First-principles data

Crystal, Space group, System, Functional, Result
MgTiVO4, Imma, -, r2SCAN+U, volume 10.9 A^3/atom
CdPuO4, Cmmm, -, DFT-r2SCAN, ρ 8.34 g/cm^3; energy relative to the most stable decomposition products -3 meV atom⁻¹; crystal binding energy relative to isolated atoms 4.83 eV/atom
half-Heusler ZrIrAs, F-43m, -, derived from the RPA on a second structure type (on r2SCAN's orbitals), magnitude of the RPA energy difference from the ZrBeSi-type phase 231 meV atom⁻¹
CuBeGaSe3 (copper beryllium gallium selenide), Cm, compare: mixture, LDA against the same mixture relaxed again, LDA decomposition energy (compound minus competing-phase mixture) 26 meV atom⁻¹
Cs3Te22 (cesium telluride), I4/m, (001) surface plane, DFT-r2SCAN, surface energy per unit area 0.13 J m-2
intermetallic Fe3Cu, Pm-3m, (100) surface plane, DFT-r2SCAN, surface energy per unit area 2.21 J m-2
TiAl2Si (titanium aluminum silicide), I4/mmm, -, DFT-r2SCAN, compression modulus 125 GPa
MnHf8Te6 (manganese hafnium telluride), Pmmn, -, r2SCAN+rVV10, ρ 10.05 g/cm^3; energy relative to the most stable decomposition products 12 meV atom⁻¹; crystal binding energy relative to isolated atoms 5.49 eV/atom; Fermi-level density of states 0.48 per eV per atom